First-principles data

| Formula | Symmetry | System | Method | Remark | Result |
|---|---|---|---|---|---|
| orthorhombic HfMnSb | Pnma, #62 | - | DFT (r2SCAN) | - | ρ 10.30 g/cc; formation energy ΔEcp relative to the most competing phases 44 meV/atom; crystal binding energy relative to isolated atoms 4.42 eV per atom; total density of states (TDOS) at EF 0.65 per eV per atom |
| monoclinic SmTaO4 (samarium tantalate) | P2/c, #13 | - | DFT (r2SCAN) | 4f moments left out | net magnetic moment μ 0.00 μ_B/atom |
| Cs2AgNbSe4 | I-4 | - | r2SCAN+rVV10 | - | ρ 4.64 g/cc; formation energy ΔEcp relative to the most competing phases 101 meV/atom; crystal binding energy relative to isolated atoms 3.81 eV per atom |
| EuHgBi2 | I4/mmm | - | r2SCAN+rVV10 | - | net magnetic moment μ 0.00 μ_B/atom |
| Cs2LiCeBr6 | Fm-3m | - | r2SCAN+U | - | shear modulus μ 9 GPa; E-modulus 24 GPa |
| triclinic FeNbI6 | P1, #1 | - | r2SCAN+U+rVV10 | - | computed energy band gap 0.41 eV |
| tetragonal NaLuO2 | I41/amd, #141 | - | DFT (r2SCAN) | - | net magnetic moment μ 0.00 μ_B/atom |
| Na2Mn3F12 | R-3 | - | r2SCAN+U | - | formation energy from the elements -2.79 eV per atom |
| tetragonal CsAgCl2 | P4/nmm, #129 | - | hybrid DFT (HSE06) | - | net magnetic moment μ 0.00 μ_B/atom |
| cubic AsCl5 (arsenic pentachloride) | P-43m, #215 | - | r2SCAN+rVV10 | - | net magnetic moment μ 0.00 μ_B/atom |
| triclinic LiMnF4 | P1, #1 | gap: HSE06, wavelength: 589, thickness: 500 | r2SCAN+U with independent particles and HSE06's gap, at 589 nm | - | refractive index at 589 nm (for photon energies below the direct gap) 1.35; refractive-index anisotropy Δn at 589 nm (when below the direct energy gap) 0.021 |
| trigonal Mn3As2 | P-3m1, #164 | - | DFT (r2SCAN) | - | formation energy from the elements -0.41 eV per atom |
| cubic Cs3LaF6 | Fm-3m, #225 | - | DFT-PBE | - | volume per atom 27.9 Å^3/atom |
| tetragonal CaFeF6 | P42/mcm, #132 | - | r2SCAN+U | - | largest local moment 3.25 μB; net magnetization 0.00 T; lowest energy among non-FM spin configurations, referenced to FM -2 meV per magnetic atom |
| Sr2MnO3Cl | P4/nmm | double counting: following, kelvin: 600 | PBEsol+DMFT at 600 K | - | magnetic-ion contribution to the states at the poorer edge of that gap 56 % |
| hexagonal Sm2Tl | P63/mmc, #194 | - | DFT-PBE | - | ρ 9.25 g/cc; formation energy ΔEcp relative to the most competing phases 17 meV/atom; total density of states (TDOS) at EF 1.26 per eV per atom |